Calculated properties

optB88-vdW predicts that Sn2TiTaO6 (Pmm2) (+2% biaxial strain in the (001) plane, other dimensions held) has a density of states within about 0.2 eV of the Fermi energy of 0.406 states/eV per atom, a total energy per atom referenced to zero strain of 10.88 meV per atom and an average of the two in-plane principal stresses (tension taken as positive) of 6.137 GPa.